First-principles data

* ScAl3Te6 (P-31c), (21-30) surface: r²SCAN+rVV10 surface energy 0.40 J/m2
* Na6TiO4(O2)2 (P21/m): DFT-r2SCAN shear modulus 17 GPa, Young's modulus 44 GPa
* Cu11Mg4Sn4SbTe20 (I-42m): r²SCAN+rVV10 shear modulus 19 GPa, Young's modulus 51 GPa
* Li4Sn (P213): r²SCAN+rVV10 elongation of the equilibrium shape 1, flatness of the equilibrium shape 1, share of the equilibrium shape on its main form of face 38 %, mean surface energy of the equilibrium shape 0.65 J/m², formation energy of a 5 nm particle -0.280 eV per atom, sphericity of the equilibrium shape 0.95
* ReAu3AlSi (P4/nmm): DFT-r2SCAN density 14.86 g/cm³, energy above competing phases 9 meV/atom, cohesive energy 4.63 eV/atom, states at Fermi level 0.21 per eV per atom
* Mg2Ni3Cu (R-3m), (10-17) surface, spin-paired calculation: DFT-r2SCAN surface energy 1.74 J/m2
* CsSr2GdSn12O16 (P3): DFT-HSE06 calculated least direct gap 2.54 eV
* TlTaWMoSe6 (P-6): DFT-HSE06 calculated band gap 1.28 eV
* V2W2O11 (P-1), (1-10) surface: r²SCAN+U+rVV10 surface energy 0.43 J/m2
* MgTi4C2N3 (Immm): DFT-r2SCAN density 4.75 g/cm³, energy above competing phases 9 meV/atom, states at Fermi level 0.16 per eV per atom
* CrAl2C2 (C2), (10-1) surface: DFT-r2SCAN surface energy 1.86 J/m2
* Sr4Nd4Ga3AlO16 (C2): rev-vdW-DF2 (remark: 4f levels left out) calculated least direct gap 3.65 eV
* ScMoGaGe3 (C2): DFT-r2SCAN shear modulus 84 GPa, Young's modulus 206 GPa
* Ta2Mo16H3Te24 (P-1), (101) surface: DFT-r2SCAN surface energy 0.37 J/m2
* Ag15GaRhSn7Se8S16 (P1): r²SCAN+rVV10 energy of formation -0.28 eV/atom
* Mn2CrSbO6 (P2_1): r²SCAN+U net moment 0.00 μB/atom
* Ti3NbTc4 (I4/mmm), (112) surface: DFT-r2SCAN surface energy 2.96 J/m2
* NiHf(BO3)2 (C2/c): r²SCAN+U density 6.64 g/cm³, energy above competing phases 28 meV/atom
* IrOs2O6 (Pbcn), (100) surface: DFT-r2SCAN work function 5.38 eV
* KTaB2O6 (Cmc2_1): DFT-r2SCAN calculated least direct gap 5.20 eV
* SiO2 (Cmc2_1): DFT-r2SCAN net moment 0.00 μB/atom
* Zn4Sb2Te3 (P-4m2): DFT-HSE06 calculated least direct gap 1.54 eV, calculated band gap with spin-orbit coupling 1.51 eV
* BiZnInOF6 (P2_1/c): r²SCAN+rVV10 density 6.58 g/cm³, energy above competing phases 68 meV/atom, cohesive energy 4.00 eV/atom
* CsCuS4 (P212121): HSEsol calculated least direct gap 2.93 eV, calculated band gap with spin-orbit coupling 2.91 eV, density 3.48 g/cm³, energy above competing phases -28 meV/atom